a mean-field microkinetic model on RPBE//rev-vdW-DF2 (worse than guessing on published processes) gives thermal ALD of Ir on Ir(111) using Ir(acac)(CO)2 and O3 (doses: 10 Pa for 2 s then 100 Pa for 10 s, with 5 s purges, acac: acetylacetonate) (remark: this model missed its lab check; the model has no sink for the precursor's carbon, so any that stays limits growth; saturation is unsure, as dense layers rebuild the surface; etching; that may be false, as this functional puts deposition too far uphill; etching may be this functional's error) a net Ir GPC at 100 °C of -1.6 atoms/nm², a net Ir GPC at 300 °C of -5.3e+06 atoms/nm² and a net Ir GPC at 400 °C of -4.9e+06 atoms/nm².
a mean-field microkinetic model on r2SCAN+rVV10//rev-vdW-DF2 (worse than guessing on published processes) gives the Ir(CH2CHCH2)3/Si2Cl6/H2 thermal ALD process for IrSi on Si-terminated IrSi(011) (b < a < c) (doses: 10 Pa for 2 s then 100 Pa for 10 s then 100 Pa for 10 s, with 5 s purges) (remark: this model missed its lab check; growth from the precursor alone may be false; the model has no sink for the precursor's carbon, so any that stays limits growth; unlimited, CVD-like growth from an endless supply of gas, off the film's composition, with solid C favoured) a net Ir GPC at 300 °C of 3.9 atoms/nm², a net Si GPC at 300 °C of 0.089 atoms/nm², a net Ir GPC at 400 °C of 52 atoms/nm² and a net Si GPC at 400 °C of 0.90 atoms/nm².